Relaxed structures from a DFT study of these cases:
- C on O's site with added H near the interface of amorphous Al2O3 on amorphous InGaZn4O7
- C on O's site near the interface of amorphous Al2O3 on amorphous InGaZn4O7

They can include metastable forms and reference structures, such as a clean host or a free molecule. Learned potentials proposed many of the starting structures, and made any amorphous part.

A periodic cell (Al52CGa11HIn11O154Zn44, charge +2, net moment 1 μB), relaxed in r2SCAN:
274
Lattice="11 0 0 0 11 0 0 0 25.5228" pbc="T T T"
Al 3.668 1.36 0.012
Zn 3.613 4.425 0.038
Zn 0.593 1.362 0.108
O 5.639 3.986 0.154
Al 10.682 4.607 0.348
O 8.565 7.621 0.34
Zn 2.296 6.958 0.364
Zn 10.56 7.915 0.44
Zn 5.108 8.636 0.366
Ga 6.707 0.487 0.527
In 7.362 5.695 0.498
O 7.051 9.706 0.623
O 3.245 8.853 0.763
Zn 8.645 2.412 1.375
O 6.019 7.162 1.393
O 3.04 5.6 1.452
O 10.448 1.635 1.748
O 4.014 1.912 1.67
O 6.924 1.433 2.114
O 7.83 4.137 2.076
O 0.945 7.62 2.087
O 10.812 4.553 2.16
In 7.719 8.405 2.192
In 5.747 3.222 2.26
Zn 4.496 6.511 2.424
Zn 10.732 10.898 2.529
Zn 1.398 5.714 2.611
Zn 2.45 8.944 2.578
O 9.597 9.37 2.839
O 1.684 10.72 2.928
Ga 3.077 0.999 2.988
Zn 0.31 2.736 3.188
O 4.995 4.885 3.348
In 9.09 4.936 3.624
O 8.124 6.852 3.587
O 3.829 7.948 3.58
Zn 10.705 7.893 3.586
O 7.006 9.721 3.649
Zn 6.269 0.657 3.816
O 2.174 2.442 3.782
O 4.369 10.972 3.792
O 5.413 2.479 4.371
O 2.156 5.473 4.428
Zn 5.282 8.991 4.403
Ga 8.722 10.276 4.454
O 10.325 0.37 4.56
In 3.529 3.806 4.636
O 10.245 3.394 4.745
O 10.37 6.301 4.763
Zn 5.841 5.687 4.906
O 1.055 8.54 4.909
Zn 1.069 10.502 4.934
Zn 2.691 7.345 5.066
O 7.699 0.638 5.339
O 7.626 4.623 5.318
Ga 8.052 7.375 5.443
O 6.191 7.426 5.503
Zn 4.263 0.46 5.697
In 0.55 4.841 5.694
O 9.058 8.943 5.659
Zn 9.47 1.71 5.854
O 4.753 4.557 6.143
H 8.13 4.804 6.138
O 2.409 0.162 6.169
In 6.399 3.046 6.231
O 5.18 9.801 6.167
O 1.882 3.523 6.648
In 10.806 7.977 6.559
O 3.313 7.752 6.833
Zn 6.717 10.824 6.879
Zn 1.561 1.612 7.005
O 5.349 1.425 7.071
Zn 5.309 8.185 7.237
O 8.259 2.496 7.294
C 8.739 6.902 7.295
O 0.732 6.161 7.385
Zn 2.75 9.582 7.434
O 10.738 1.323 7.493
O 8.846 5.65 7.812
O 0.838 9.251 7.769
Zn 4.666 5.074 8.001
O 6.311 4.061 8.348
Zn 2.426 6.85 8.262
O 6.789 9.702 8.446
Zn 9.826 2.659 8.544
Ga 1.931 3.803 8.501
O 5.501 6.774 8.536
Zn 4.192 1.145 8.613
Zn 0.088 10.757 8.639
O 2.501 2.09 8.901
Zn 6.987 2.332 8.866
Zn 10.523 5.767 8.911
In 8.428 8.513 8.897
O 3.856 10.26 8.908
Zn 7.142 5.632 9.022
O 3.069 5.067 9.13
O 0.217 3.934 9.292
O 9.496 10.155 9.687
O 5.664 1.395 9.938
O 2.521 7.626 9.976
O 8.628 2.174 10.102
Zn 5.759 10.242 10.092
O 10.511 7.003 10.336
O 7.568 7.063 10.287
O 1.188 10.938 10.26
Zn 5.483 7.332 10.379
In 2.878 9.594 10.693
Ga 8.603 0.39 10.801
In 2.121 1.663 11.009
Ga 1.157 7.229 11.113
Zn 3.47 5.09 11.229
O 4.829 8.887 11.28
Ga 5.328 2.405 11.431
O 6.548 3.841 11.386
Zn 0.341 4.372 11.364
Zn 10.788 9.952 11.381
O 7.155 10.554 11.426
O 3.658 3.163 11.493
Ga 8.31 3.434 11.465
O 9.47 4.819 11.641
Zn 8.936 7.003 11.681
O 3.495 0.309 11.827
O 4.952 6.146 11.912
O 1.679 5.679 12.045
O 1.203 8.804 12.04
O 9.857 0.471 12.118
O 0.708 2.668 12.155
O 9.384 8.691 12.594
Zn 6.415 5.292 12.811
O 8.411 2.473 13.041
Zn 4.75 7.845 12.996
Zn 7.729 9.633 13.019
O 5.58 1.605 13.175
Ga 10.218 1.947 13.184
Al 4.087 0.487 13.452
O 8.021 6.237 13.523
Zn 9.679 5.286 13.702
Zn 10.989 8.591 13.671
O 2.999 7.493 13.837
Al 1.979 6.034 14.007
Zn 4.303 3.218 14.126
O 0.173 6.655 14.135
O 6.388 8.337 14.081
Ga 7.019 2.328 14.235
Zn 1.592 2.676 14.156
O 2.734 4.399 14.211
O 3.172 1.614 14.339
O 10.483 3.711 14.339
O 6.195 4.051 14.349
O 4.228 9.931 14.342
O 0.24 1.221 14.448
O 7.204 10.684 14.614
O 1.232 9.582 14.836
Al 7.611 7.3 14.935
Al 2.85 8.86 14.938
Al 5.802 9.757 15.258
Al 0.376 10.958 15.58
O 7.779 1.87 15.843
O 9.123 7.786 15.79
O 1.735 5.98 15.9
Al 8.126 0.162 16.023
O 4.323 5.695 15.991
Al 0.103 6.726 15.987
O 9.707 10.394 15.961
Al 10.731 3.758 16.079
Al 2.914 4.466 16.129
Al 5.884 4.778 16.07
O 1.469 3.244 16.237
O 4.605 3.238 16.169
O 6.821 6.375 16.181
O 10.072 5.394 16.534
O 5.327 0.146 16.56
O 3.188 8.365 16.585
O 6.43 8.9 16.686
O 7.373 4.156 17.01
Al 9.737 8.939 16.983
O 0.898 0.508 17.084
Al 4.839 1.774 17.126
O 0.336 8.166 17.067
O 9.84 2.863 17.243
Al 3.55 6.499 17.423
Al 1.61 1.984 17.517
Al 8.565 5.339 17.541
Al 7.949 2.535 17.569
Al 6.449 7.447 17.775
Al 1.924 8.631 17.833
O 7.737 10.998 17.764
O 3.279 1.526 17.938
O 3.035 4.748 17.902
Al 6.084 10.234 17.983
O 6.163 2.32 18.234
O 5.069 6.511 18.414
O 7.817 6.601 18.54
O 2.45 7.193 18.638
O 9.488 9.42 18.678
O 2.227 10.019 18.844
O 1.096 2.934 18.913
O 8.795 1.895 19.118
Al 10.21 3.061 19.108
O 9.194 4.57 19.098
O 5.963 8.797 19.055
Al 3.327 0.334 19.25
O 5.087 0.111 19.331
Al 8.948 0.13 19.262
Al 2.499 4.177 19.45
Al 5.739 3.105 19.737
O 3.932 3.12 20.079
O 6.476 4.693 20.072
O 1.154 5.281 20.082
Al 5.218 5.939 20.082
Al 10.012 8.51 20.083
Al 8.207 5.621 20.15
O 0.738 8.397 20.162
O 10.691 0.231 20.281
Al 2.04 6.956 20.341
Al 1.204 10.128 20.431
O 9.329 7.006 20.475
O 3.593 5.602 20.638
Al 5.038 8.663 20.562
O 7.767 10.793 20.585
O 2.459 0.424 20.804
Al 6.112 0.346 20.854
O 10.551 3.007 20.958
O 3.313 8.358 20.981
O 5.873 2.059 21.156
O 5.88 7.183 21.18
Al 0.598 4.335 21.429
Al 10.765 1.406 21.689
O 9.537 9.177 21.684
O 5.323 9.986 21.674
Al 4.197 2.627 21.827
O 8.419 5.521 22.021
O 2.224 3.739 22.055
O 1.847 6.646 22.147
Al 9.054 7.273 22.209
Al 8.406 10.457 22.265
O 0.975 10.059 22.387
Al 3.309 5.356 22.497
Al 2.368 0.313 22.601
O 9.27 1.085 22.561
O 3.964 1.155 22.807
O 4.708 4.074 22.778
Al 2.98 8.085 22.75
O 6.862 0.313 23.027
O 1.081 1.613 22.982
O 10.833 4.795 22.977
Al 5.982 7.245 23.05
O 7.676 7.888 23.074
O 4.223 6.854 23.155
Al 9.006 4.543 23.318
O 10.452 7.483 23.312
O 7.584 3.353 23.364
Al 10.63 9.303 23.39
Al 5.105 10.567 23.399
O 3.29 9.844 23.5
Al 7.93 1.641 23.56
Al 0.847 6.359 23.668
Al 1.685 3.294 23.788
Al 6.057 4.18 23.894
O 8.975 9.903 23.954
O 2.316 5.112 24.092
O 6.51 5.85 24.088
O 5.799 8.867 24.108
O 1.95 7.874 24.239
Al 7.735 8.829 24.623
O 3.084 2.775 24.764
Al 2.148 9.579 25.008
O 5.102 0.41 25.108
O 0.45 3.212 25.128
O 9.071 4.715 25.111
O 0.318 9.555 25.119
O 8.054 1.491 25.289
O 0.368 6.158 25.444
O 2.216 0.338 25.493

A periodic cell (Al52CGa11HIn11O154Zn44, charge +3), relaxed in r2SCAN:
274
Lattice="11 0 0 0 11 0 0 0 25.5228" pbc="T T T"
Al 3.672 1.355 -0.001
Zn 3.636 4.407 0.022
Zn 0.597 1.348 0.106
O 5.648 3.977 0.149
Al 10.684 4.607 0.339
Zn 2.354 6.917 0.297
O 8.575 7.623 0.341
Zn 10.575 7.903 0.41
Zn 5.111 8.634 0.361
Ga 6.71 0.483 0.518
In 7.369 5.693 0.482
O 7.056 9.704 0.633
O 3.246 8.826 0.759
Zn 8.656 2.395 1.37
O 3.06 5.586 1.442
O 6.034 7.157 1.388
O 4.026 1.914 1.658
O 10.454 1.623 1.768
O 6.933 1.411 2.123
O 7.826 4.113 2.061
O 0.935 7.607 2.087
O 10.81 4.566 2.161
In 7.729 8.405 2.184
In 5.751 3.199 2.251
Zn 4.522 6.487 2.404
Zn 1.421 5.716 2.567
Zn 2.451 8.917 2.569
Zn 10.723 10.892 2.559
O 9.597 9.357 2.905
O 1.693 10.714 2.916
Ga 3.096 0.979 2.96
Zn 0.33 2.748 3.175
O 4.991 4.855 3.355
O 8.132 6.813 3.548
In 9.09 4.908 3.59
O 3.853 7.917 3.568
Zn 10.726 7.866 3.575
O 7.029 9.656 3.71
Zn 6.307 0.601 3.801
O 2.181 2.419 3.771
O 4.392 10.936 3.752
O 5.381 2.419 4.393
O 2.115 5.472 4.422
Zn 5.268 8.979 4.42
Ga 8.749 10.209 4.525
O 10.336 0.327 4.618
In 3.505 3.801 4.622
O 10.254 3.422 4.73
O 1.13 8.562 4.843
Zn 5.82 5.689 4.905
O 10.282 6.381 4.898
Zn 1.141 10.539 4.908
Zn 2.739 7.32 5.054
O 7.614 4.589 5.265
O 7.705 0.567 5.381
Ga 8.085 7.298 5.394
O 6.223 7.409 5.532
Zn 4.31 0.528 5.638
In 0.521 4.872 5.709
O 9.084 8.854 5.76
Zn 9.472 1.679 5.869
O 2.461 0.216 6.149
O 4.745 4.536 6.132
H 8.147 4.693 6.075
In 6.388 3.03 6.208
O 5.087 9.79 6.185
In 10.938 8.063 6.5
O 1.848 3.552 6.654
O 3.326 7.715 6.832
Zn 6.676 10.765 6.891
Zn 1.553 1.621 6.998
O 5.39 1.408 7.098
O 8.27 2.537 7.261
C 8.566 6.736 7.334
Zn 5.351 8.163 7.265
O 0.653 6.239 7.402
Zn 2.877 9.612 7.372
O 10.738 1.323 7.504
O 0.931 9.3 7.747
O 8.867 5.606 7.751
Zn 4.654 5.085 7.97
Zn 2.413 6.877 8.276
O 6.301 4.06 8.367
O 6.74 9.58 8.421
Zn 9.829 2.66 8.544
Ga 1.93 3.803 8.508
Zn 4.194 1.166 8.622
O 5.48 6.749 8.587
Zn 0.099 10.752 8.646
Zn 6.992 2.309 8.819
O 2.496 2.092 8.893
O 3.874 10.277 8.933
Zn 10.56 5.786 8.985
In 8.41 8.457 8.965
O 3.051 5.089 9.11
O 0.207 3.955 9.285
Zn 6.913 5.467 9.444
O 9.483 10.145 9.656
O 5.681 1.41 9.937
O 2.507 7.639 9.993
O 8.62 2.178 10.083
Zn 5.728 10.246 10.079
O 10.473 7.076 10.336
O 1.169 10.957 10.274
O 7.534 7.019 10.362
Zn 5.371 7.394 10.377
In 2.849 9.618 10.701
Ga 8.592 0.388 10.774
In 2.123 1.681 11.012
Ga 1.133 7.258 11.131
Zn 3.446 5.118 11.233
O 6.575 3.925 11.306
O 4.792 8.922 11.317
Ga 5.339 2.455 11.404
Zn 0.347 4.375 11.402
Zn 10.769 9.974 11.406
O 7.162 10.502 11.371
O 3.664 3.194 11.451
Ga 8.33 3.441 11.454
O 9.479 4.837 11.629
Zn 8.921 7.019 11.741
O 3.497 0.332 11.812
O 4.942 6.159 11.91
O 1.661 5.7 12.037
O 9.826 0.495 12.105
O 1.189 8.829 12.053
O 0.704 2.669 12.154
O 9.381 8.72 12.604
Zn 6.41 5.329 12.828
O 8.396 2.496 13.027
Zn 4.745 7.857 13.022
Zn 7.712 9.651 13.016
O 5.594 1.635 13.131
Ga 10.206 1.957 13.19
Al 4.104 0.502 13.432
O 8.026 6.25 13.536
Zn 9.674 5.287 13.73
Zn 10.977 8.605 13.696
O 2.988 7.506 13.838
Al 1.972 6.048 14.02
Zn 4.302 3.242 14.13
O 0.164 6.662 14.132
O 6.39 8.35 14.079
Ga 7.013 2.339 14.234
Zn 1.594 2.667 14.168
O 2.721 4.407 14.201
O 3.192 1.631 14.318
O 10.47 3.699 14.337
O 6.191 4.066 14.333
O 4.229 9.946 14.332
O 0.245 1.208 14.425
O 7.189 10.709 14.6
O 1.229 9.59 14.843
Al 2.849 8.877 14.94
Al 7.609 7.32 14.95
Al 5.797 9.773 15.263
Al 0.368 10.964 15.582
O 7.781 1.881 15.833
O 9.134 7.788 15.79
O 1.723 5.984 15.899
Al 8.119 0.17 16.017
O 4.314 5.699 15.982
Al 0.09 6.736 15.991
O 9.697 10.396 15.95
Al 10.727 3.757 16.081
Al 2.903 4.476 16.127
Al 5.88 4.786 16.073
O 1.467 3.244 16.23
O 4.614 3.243 16.163
O 6.808 6.385 16.176
O 10.065 5.393 16.522
O 5.328 0.15 16.559
O 3.193 8.375 16.582
O 6.459 8.913 16.677
O 7.373 4.161 17.003
Al 9.737 8.949 16.987
O 0.886 0.519 17.083
Al 4.841 1.781 17.127
O 0.335 8.174 17.069
O 9.837 2.863 17.243
Al 3.556 6.504 17.424
Al 1.608 1.988 17.52
Al 8.568 5.336 17.545
Al 7.947 2.536 17.571
O 7.739 0.019 17.761
Al 6.452 7.454 17.774
Al 1.926 8.637 17.832
O 3.278 1.529 17.932
O 3.035 4.752 17.897
Al 6.091 10.244 17.985
O 6.163 2.327 18.233
O 5.075 6.51 18.408
O 7.821 6.605 18.533
O 2.454 7.197 18.634
O 9.484 9.429 18.678
O 2.228 10.027 18.839
O 1.095 2.941 18.912
O 5.958 8.801 19.044
O 8.793 1.905 19.125
Al 10.21 3.064 19.111
O 9.2 4.576 19.097
Al 3.33 0.34 19.248
O 5.09 0.118 19.328
Al 8.951 0.141 19.264
Al 2.503 4.181 19.448
Al 5.742 3.108 19.74
O 3.933 3.121 20.077
O 6.481 4.697 20.072
O 1.157 5.283 20.08
Al 8.209 5.625 20.149
Al 5.222 5.942 20.079
Al 10.012 8.516 20.081
O 0.738 8.401 20.156
O 10.692 0.234 20.28
Al 2.039 6.959 20.335
Al 1.206 10.132 20.426
O 9.324 7.014 20.473
O 3.596 5.604 20.634
Al 5.037 8.667 20.556
O 7.768 10.794 20.584
O 2.462 0.43 20.802
Al 6.114 0.349 20.853
O 10.553 3.01 20.961
O 3.312 8.362 20.975
O 5.872 2.062 21.159
O 5.881 7.188 21.176
Al 0.605 4.335 21.426
Al 10.767 1.407 21.689
O 9.542 9.18 21.687
O 5.324 9.987 21.672
Al 4.193 2.627 21.826
O 8.429 5.522 22.019
O 2.228 3.74 22.058
O 1.848 6.644 22.142
Al 9.055 7.275 22.207
Al 8.407 10.458 22.264
O 0.98 10.058 22.384
Al 3.313 5.359 22.492
Al 2.37 0.312 22.598
O 9.273 1.084 22.561
Al 2.978 8.092 22.741
O 3.965 1.155 22.813
O 4.708 4.075 22.778
O 6.863 0.313 23.028
O 1.081 1.611 22.988
O 10.845 4.789 22.982
Al 5.982 7.249 23.045
O 7.678 7.886 23.074
O 4.222 6.862 23.154
Al 9.014 4.539 23.31
O 10.45 7.483 23.317
O 7.592 3.353 23.362
Al 10.631 9.307 23.384
Al 5.108 10.568 23.395
O 3.293 9.845 23.503
Al 7.933 1.641 23.556
Al 0.845 6.358 23.656
Al 1.679 3.293 23.787
Al 6.064 4.178 23.883
O 8.976 9.905 23.955
O 2.327 5.118 24.096
O 6.506 5.85 24.084
O 5.807 8.87 24.111
O 1.944 7.879 24.227
Al 7.738 8.829 24.619
O 3.076 2.768 24.761
Al 2.151 9.574 25.009
O 5.106 0.403 25.108
O 0.45 3.204 25.14
O 9.076 4.721 25.105
O 0.32 9.56 25.118
O 8.055 1.49 25.288
O 0.386 6.151 25.442
O 2.226 0.329 25.514

A periodic cell (Al52CGa11HIn11O154Zn44, charge +1), relaxed in r2SCAN:
274
Lattice="11 0 0 0 11 0 0 0 25.5228" pbc="T T T"
Al 3.659 1.356 0.018
Zn 0.581 1.363 0.109
Zn 3.571 4.436 0.066
O 5.614 3.99 0.157
Al 10.675 4.596 0.338
O 8.548 7.618 0.341
Zn 2.234 6.977 0.419
Zn 5.097 8.627 0.375
Ga 6.7 0.486 0.53
In 7.352 5.698 0.509
Zn 10.54 7.924 0.476
O 7.041 9.704 0.616
O 3.236 8.867 0.767
Zn 8.638 2.421 1.372
O 6.002 7.16 1.408
O 2.993 5.604 1.476
O 10.438 1.634 1.731
O 4.008 1.889 1.676
O 6.915 1.451 2.1
O 7.823 4.152 2.077
O 10.81 4.508 2.132
O 0.919 7.639 2.09
In 7.703 8.405 2.206
In 5.731 3.234 2.255
Zn 4.453 6.519 2.442
Zn 10.737 10.905 2.523
Zn 2.425 8.953 2.582
Zn 1.323 5.727 2.685
O 9.58 9.396 2.797
O 1.678 10.724 2.938
Ga 3.066 1.003 3.014
Zn 0.306 2.727 3.189
O 4.999 4.898 3.332
In 9.093 4.938 3.626
O 8.178 6.899 3.623
Zn 10.642 7.926 3.616
O 3.803 7.975 3.582
O 6.976 9.773 3.604
Zn 6.244 0.7 3.815
O 2.176 2.457 3.778
O 4.359 10.986 3.828
O 5.423 2.514 4.359
O 2.213 5.464 4.44
Zn 5.273 9.024 4.382
Ga 8.692 10.334 4.412
O 10.323 0.396 4.53
O 10.522 6.189 4.552
In 3.551 3.799 4.666
O 10.249 3.365 4.755
Zn 5.885 5.671 4.877
O 1.002 8.525 4.95
Zn 1.025 10.482 4.966
Zn 2.648 7.346 5.058
O 7.684 0.713 5.295
O 7.654 4.64 5.335
O 6.166 7.434 5.427
Ga 8.034 7.462 5.494
O 9.026 9.038 5.615
Zn 4.258 0.423 5.741
In 0.584 4.804 5.684
Zn 9.486 1.728 5.847
O 4.795 4.575 6.149
O 2.397 0.138 6.17
In 6.43 3.057 6.238
H 8.145 4.878 6.155
O 5.254 9.794 6.189
O 1.938 3.476 6.62
In 10.789 7.936 6.638
O 3.298 7.762 6.814
Zn 6.756 10.889 6.871
Zn 1.579 1.589 7.044
O 5.325 1.457 7.052
Zn 5.258 8.109 7.133
C 8.874 7.003 7.243
O 8.265 2.467 7.308
O 0.859 6.019 7.411
O 10.744 1.303 7.496
Zn 2.747 9.582 7.46
O 8.874 5.66 7.786
O 0.868 9.232 7.797
Zn 4.708 5.057 8.023
Zn 2.471 6.832 8.267
O 6.34 4.056 8.363
Zn 9.836 2.649 8.546
Ga 1.932 3.841 8.465
O 5.533 6.798 8.5
Zn 4.197 1.164 8.611
O 6.924 10.025 8.554
Zn 0.078 10.731 8.639
Zn 10.514 5.747 8.85
In 8.335 8.541 8.78
O 2.512 2.12 8.908
Zn 6.993 2.314 8.879
Zn 7.228 5.668 8.915
O 3.865 10.277 8.908
O 3.116 5.046 9.148
O 0.234 3.903 9.299
O 9.525 10.079 9.711
O 5.641 1.419 9.953
O 2.566 7.616 9.979
O 8.635 2.143 10.105
Zn 5.761 10.29 10.135
O 7.572 7.085 10.261
O 1.203 10.94 10.256
O 10.572 6.901 10.354
Zn 5.522 7.329 10.363
In 2.89 9.598 10.683
Ga 8.606 0.338 10.766
In 2.123 1.673 10.998
Ga 1.2 7.205 11.109
Zn 3.492 5.082 11.224
Zn 0.337 4.385 11.335
O 4.845 8.887 11.268
O 6.554 3.817 11.42
Zn 10.8 9.923 11.357
Ga 5.325 2.402 11.455
Ga 8.313 3.401 11.464
O 7.146 10.604 11.489
O 3.659 3.162 11.555
O 9.459 4.793 11.648
Zn 8.963 7.009 11.616
O 3.494 0.311 11.836
O 4.971 6.147 11.902
O 1.218 8.788 12.03
O 9.864 0.444 12.097
O 1.706 5.663 12.063
O 0.705 2.674 12.151
O 9.391 8.664 12.599
Zn 6.437 5.293 12.801
Zn 4.759 7.842 12.977
Zn 7.753 9.629 13.025
O 8.425 2.46 13.057
O 5.569 1.604 13.208
Ga 10.225 1.916 13.154
Al 4.071 0.489 13.465
O 8.027 6.231 13.529
Zn 9.687 5.282 13.677
Zn 0.004 8.579 13.656
O 3.013 7.489 13.842
Al 1.991 6.029 14.006
Zn 1.576 2.693 14.144
Zn 4.295 3.211 14.109
O 0.189 6.652 14.148
O 6.384 8.329 14.086
Ga 7.024 2.333 14.238
O 2.739 4.398 14.231
O 10.506 3.727 14.343
O 4.227 9.932 14.347
O 3.149 1.611 14.353
O 6.197 4.052 14.353
O 0.226 1.226 14.452
O 7.215 10.665 14.629
O 1.236 9.581 14.83
Al 7.614 7.292 14.929
Al 2.855 8.858 14.936
Al 5.803 9.748 15.254
Al 0.381 10.958 15.575
O 9.109 7.792 15.8
O 7.772 1.865 15.852
O 1.757 5.987 15.919
Al 8.129 0.159 16.029
O 4.331 5.692 16
Al 0.12 6.72 15.993
O 9.714 10.398 15.972
Al 10.732 3.764 16.08
Al 2.925 4.453 16.135
Al 5.887 4.776 16.064
O 1.468 3.247 16.247
O 4.599 3.235 16.168
O 6.833 6.37 16.19
O 5.323 0.146 16.562
O 10.078 5.401 16.55
O 3.186 8.368 16.588
O 6.397 8.892 16.693
O 7.371 4.155 17.012
Al 9.738 8.938 16.982
O 0.908 0.504 17.079
Al 4.836 1.772 17.123
O 0.336 8.166 17.067
O 9.84 2.865 17.242
Al 3.535 6.495 17.419
Al 1.609 1.984 17.517
Al 8.554 5.35 17.536
Al 7.948 2.538 17.568
Al 6.438 7.444 17.779
Al 1.922 8.632 17.832
O 7.732 10.98 17.767
O 3.277 1.525 17.943
O 3.038 4.74 17.911
Al 6.073 10.228 17.983
O 6.16 2.317 18.233
O 5.054 6.518 18.42
O 7.804 6.6 18.55
O 2.44 7.191 18.639
O 9.489 9.414 18.68
O 2.222 10.016 18.848
O 1.092 2.928 18.919
O 8.794 1.888 19.111
Al 10.205 3.061 19.104
O 9.181 4.566 19.095
O 5.963 8.797 19.066
O 5.081 0.108 19.335
Al 8.941 0.123 19.26
Al 3.322 0.332 19.253
Al 2.493 4.175 19.459
Al 5.731 3.099 19.735
O 3.927 3.111 20.084
O 6.463 4.688 20.069
O 1.143 5.281 20.081
Al 8.196 5.618 20.15
Al 5.206 5.935 20.082
Al 10.008 8.502 20.085
O 0.733 8.395 20.167
O 10.686 0.229 20.282
Al 2.032 6.954 20.343
Al 1.198 10.125 20.436
O 9.331 6.996 20.477
O 3.581 5.594 20.638
Al 5.032 8.655 20.566
O 7.763 10.791 20.585
O 2.456 0.416 20.807
Al 6.108 0.339 20.858
O 10.539 3.009 20.956
O 3.308 8.35 20.985
O 5.872 2.055 21.154
O 5.872 7.175 21.182
Al 0.581 4.341 21.43
Al 10.758 1.408 21.687
O 9.526 9.174 21.679
O 5.316 9.979 21.677
Al 4.201 2.619 21.829
O 2.207 3.741 22.049
O 8.395 5.522 22.018
O 1.838 6.644 22.149
Al 9.046 7.271 22.209
Al 8.401 10.455 22.266
O 0.966 10.054 22.389
Al 3.295 5.349 22.5
Al 2.361 0.307 22.605
O 9.261 1.086 22.559
O 3.958 1.15 22.806
O 4.697 4.069 22.777
Al 2.973 8.075 22.758
O 6.855 0.309 23.022
O 1.078 1.609 22.97
O 10.807 4.808 22.968
Al 5.974 7.239 23.054
O 7.667 7.887 23.074
O 4.216 6.842 23.152
Al 8.985 4.547 23.319
O 10.445 7.483 23.305
O 7.563 3.352 23.363
Al 10.624 9.297 23.396
Al 5.098 10.558 23.404
O 3.283 9.836 23.497
Al 7.918 1.641 23.558
Al 0.838 6.359 23.676
Al 1.685 3.285 23.784
Al 6.037 4.179 23.905
O 8.967 9.9 23.952
O 2.297 5.103 24.089
O 6.505 5.847 24.093
O 5.786 8.858 24.11
O 1.949 7.863 24.25
Al 7.727 8.826 24.627
O 3.08 2.777 24.772
Al 2.14 9.573 25.008
O 5.095 0.409 25.103
O 0.432 3.204 25.097
O 9.056 4.708 25.109
O 0.311 9.547 25.117
O 8.046 1.489 25.284
O 0.341 6.16 25.442
O 2.204 0.34 25.466
